At the AFQMC on cohesion (against r²SCAN+rVV10) level, Ca4 H5 N1 [Immm, No. 71] shows a cohesive energy correction ΔE_coh from AFQMC of -0.22 eV/atom.

According to AFQMC on cohesion (against r²SCAN+rVV10), Ag1 Li2 Sb1 [F-43m, No. 216] has a cohesive energy correction ΔE_coh from AFQMC of -0.01 eV/atom.